We ran transition-state theory on rev-vdW-DF2//r²SCAN+rVV10 on the etch step (*Ge)2(*GeF)GeF + H2O(g) → (*Ge)2GeF(OH) + *GeHF (H2O breaking the Ge-Ge dimer bond) on fluorine-passivated Ge(100)-2×1 surface with one fluorine atom on each dimer atom (1.28 nm² surface cell) (remark: r2SCAN+rVV10 missed its lab check on barriers) and found that its log10 of the reaction rate per free site in s⁻¹ from the gas phase at 1 Torr and 25 °C is 1.7, its log10 of the reaction rate per free site in s⁻¹ from the gas phase at 1 Torr and 250 °C is 1.8, its log10 of the reaction rate per free site in s⁻¹ from the gas phase at 1 Torr and 600 °C is 2.1, its log base 10 of the per-second reaction rate constant of the adsorbed species at 25 °C is 2.4, its log base 10 of the per-second reaction rate constant of the adsorbed species at 250 °C is 6.6 and its log base 10 of the per-second reaction rate constant of the adsorbed species at 600 °C is 8.9. When the etch step (*O)3Si(NH2) + H2O(g) → (*O)2Si(NH2)(OH) + *OH (H2O breaking the Si-O back bond) on α-cristobalite SiO2(101) with 4.9 NH2 per nm² (1.63 nm² cell) is calculated with transition-state theory on HSE06-D3(BJ)//r²SCAN+rVV10 with a ωB97M-V cluster correction (remark: r2SCAN+rVV10 missed its lab check on barriers; the surface is metastable, as it has a lower form), the log10 of the reaction rate per free site in s⁻¹ from the gas phase at 1 Torr and 25 °C is -19.7, the log10 of the reaction rate per free site in s⁻¹ from the gas phase at 1 Torr and 250 °C is -10.5, the log10 of the reaction rate per free site in s⁻¹ from the gas phase at 1 Torr and 600 °C is -5.5, the log base 10 of the per-second reaction rate constant of the adsorbed species at 25 °C is -16.9, the log base 10 of the per-second reaction rate constant of the adsorbed species at 250 °C is -4.7 and the log base 10 of the per-second reaction rate constant of the adsorbed species at 600 °C is 1.7. We ran transition-state theory on RPBE//r²SCAN+rVV10 on the etch step H(g) → H (on the site's neighbour Si), with the surface's Si-Si parted (the first reaction of H• near the Ge-Si back bond of (*Ge)(*Si)(*SiCl)GeCl) on Si0.5Ge0.5(100)-2×1 with one Cl saturating the dangling bond of each dimer atom (near the site: one Si that starts bonded to Si at 2.35, Si at 2.37, Si at 2.38 and Ge at 2.41 Å, 1.22 nm² cell) (remark: r2SCAN+rVV10 missed its lab check on barriers; another bond may react more easily; one random arrangement of the alloy; semilocal DFT tends to lower or remove radicals' barriers; the saddle may be that of another motion) and found that its log10 of the reaction rate per free site in s⁻¹ from the gas phase at 1 Torr and 25 °C is 1.5, its log10 of the reaction rate per free site in s⁻¹ from the gas phase at 1 Torr and 250 °C is 3.1 and its log10 of the reaction rate per free site in s⁻¹ from the gas phase at 1 Torr and 600 °C is 4.0. When the reaction PH3(g) → PH2* + H* (dissociative adsorption; PH2 goes to the Ga atom and H to the Bi atom) at two bonded surface atoms (bare Ga and bare Bi) on clean GaAs(110) (1.35 nm² cell) is calculated with transition-state theory on RPBE//r²SCAN+rVV10 (remark: r2SCAN+rVV10 missed its lab check on barriers; a higher saddle may lie on the way), the log10 of the reaction rate per free site in s⁻¹ from the gas at 1 Torr and 400 °C is -7.1, the log10 of the reaction rate per free site in s⁻¹ from the gas at 1 Torr and 550 °C is -5.2 and the log10 of the reaction rate per free site in s⁻¹ from the gas at 1 Torr and 700 °C is -3.9. When the reaction In(CH3)3(g) + H* → In(CH3)2* + CH4(g) (exchange with a surface group; the molecule's C atom bonds to the surface group's H atom, and the rest of the molecule stays on the surface) at a surface In atom on InN(0001) with adsorbed H (0.75 ML H coverage, 1.30 nm² surface cell) is calculated with transition-state theory on r²SCAN+rVV10 (remark: not checked against measurements; a carrier lies partly on the slab's underside; other bonds change too), the log10 of the reaction rate per free site in s⁻¹ from the gas at 1 Torr and 400 °C is -0.4, the log10 of the reaction rate per free site in s⁻¹ from the gas at 1 Torr and 550 °C is -0.3 and the log10 of the reaction rate per free site in s⁻¹ from the gas at 1 Torr and 700 °C is -0.2. We ran transition-state theory on RPBE//r²SCAN+rVV10 on the etch step (*N)SiF3 + COF2(g) → *N(COF) + SiF4(g) (COF2 breaking the last Si-N back bond; once the site has reacted with 2 HF) on β-Si3N4(0001) with F and NH coverages of 6.0 and 6.0 nm⁻² (1.50 nm² surface cell) (remark: r2SCAN+rVV10 missed its lab check on barriers) and found that its log10 of the reaction rate per free site in s⁻¹ from the gas phase at 1 Torr and 25 °C is -49.5, its log10 of the reaction rate per free site in s⁻¹ from the gas phase at 1 Torr and 250 °C is -28.2 and its log10 of the reaction rate per free site in s⁻¹ from the gas phase at 1 Torr and 600 °C is -16.6. We ran transition-state theory on r²SCAN+rVV10 on the reaction O-Ta(NtBu)(NEt2)2* + H2O → O-Ta(NtBu)(NEt2)(OH)* + HNEt2 (co-reactant's ligand exchange; following O-H* + Ta(NtBu)(NEt2)3 → O-Ta(NtBu)(NEt2)2* + HNEt2; the grafted Ta is bonded to one O and two OH of the surface) on hydroxylated α-Al2O3(0001), with 15.3 bridging OH per nm² (1.37 nm² cell) (remark: this method missed its lab check on barriers; a higher saddle may lie on the way; a lower path may exist) and found that its log10 of the reaction rate per free site (s⁻¹) from the gas phase at 1 Torr and 100 °C is -5.5, its log10 of the reaction rate per free site (s⁻¹) from the gas phase at 1 Torr and 200 °C is -4.0, its log10 of the reaction rate per free site (s⁻¹) from the gas phase at 1 Torr and 300 °C is -2.9, its log10 of the reaction rate per free site (s⁻¹) from the gas phase at 1 Torr and 400 °C is -2.2, its base-10 log of the elementary-step rate constant, in s⁻¹, from the adsorbed initial state at 100 °C is -4.8 and its base-10 log of the elementary-step rate constant, in s⁻¹, from the adsorbed initial state at 200 °C is -1.1. When the etch step (*N)(*O)2SiF + HF(g) → (*O)2SiF2 + *NH (HF breaking the Si-N back bond) on amorphous Si2N2O with 1.7 NH2, 3.4 OH and 3.4 NH per nm² (at the Si that starts bonded to F at 1.59, O at 1.62, O at 1.62 and N at 1.70 Å, whose 1.70 Å bond breaks, 1.18 nm² cell) is calculated with transition-state theory on r²SCAN+rVV10 (remark: this method missed its lab check on barriers; its edge-sharing tetrahedra may be unusually reactive; one patch of a glass that a learned potential made; one site of one small amorphous model; the surface is metastable, as it has a lower form), the log10 of the reaction rate per free site in s⁻¹ from the gas phase at 1 Torr and 250 °C is -3.2, the log10 of the reaction rate per free site in s⁻¹ from the gas phase at 1 Torr and 600 °C is -0.8, the log base 10 of the per-second reaction rate constant of the adsorbed species at 25 °C is -10.9, the log base 10 of the per-second reaction rate constant of the adsorbed species at 250 °C is -0.7 and the log base 10 of the per-second reaction rate constant of the adsorbed species at 600 °C is 4.8.